[HSE06] Y2ReO5 in I4/m: calculated band gap = 2.02 eV
[r2SCAN] Sr2Zn7F18 in P-1: electron effective mass = 0.50 electron masses
[r2SCAN] TaMnGaC in P6_3mc: quadrupole coupling size (Mn) = 3.25 MHz, highest NQR line (Mn) = 0.975 MHz, field gradient Vzz (Ga) = -11.3 ×10²¹ V/m², field gradient's asymmetry (Ga) = 0.00, quadrupole coupling size (Ga) = 46.8 MHz, highest NQR line (Ga) = 23.4 MHz
[r²SCAN+rVV10] Sr5Sn2P6 in Pbam: mean Bader charge (Sr) = 1.44 e, mean Bader charge (Sn) = 0.81 e, mean Bader charge (P) = -1.47 e